First-principles data

Compound	Space group	System	Method	Specific surface energy [J m-2]
ScMoF6	Fm-3m	(100) surface, ending in half a plane of F over ScMoF4 and 2 F	r2SCAN+U	0.7
CdAl4P4Se	R3m	(11-20) facet, CdAl4P4Se termination above CdAl4P4Se	r2SCAN meta-GGA	0.8
V5CrSi2	P-4m2	(001) facet, half a layer of V termination above V2Si	r2SCAN meta-GGA	2.6
NaMo3Se3	P63/m	(10-10) facet, Se termination above Na	r2SCAN meta-GGA	0.1
orthorhombic OsB2	-	(010) facet, half a layer of Os termination above B	r2SCAN meta-GGA	3.8
HfRh4Al3	R-3m	(0001) facet, half a layer of Hf termination above Rh	r2SCAN meta-GGA	2.3
Y4Zr3O12	P-1	(001) facet, 2 O termination above Zr	r2SCAN meta-GGA	1.4
Sn5Te6	C2/m	(001) facet, half a layer of Sn termination above 3 Te	r2SCAN+rVV10	0.3
AlB2-type BaGa2	P6/mmm	(10-10) surface, ending in half a plane of Ba over Ga	r2SCAN meta-GGA	0.9
YZnAsO	P4/nmm	(101) facet, Y termination above ZnO	r2SCAN meta-GGA	0.9
Ca2ScWO6	P21/c	(010) facet, O termination above O and Ca	r2SCAN+U	1.4
ScFeGe	P-62m	(10-10) facet, Sc termination above Ge	r2SCAN meta-GGA	1.7
V6ZnAl5	Immm	(001) facet, V2Al termination above Al	r2SCAN meta-GGA	1.9
SrIr2	Fd-3m	(311) facet, half a layer of Ir termination above Sr	r2SCAN meta-GGA	1.4
SrNiRuO6	C2	(001) facet, half a layer of Sr termination above 3 O	r2SCAN+U	0.9
CoMoF6	R-3	(01-12) surface, ending in half a plane of F over 2 F and CoMo	r2SCAN+U	0.3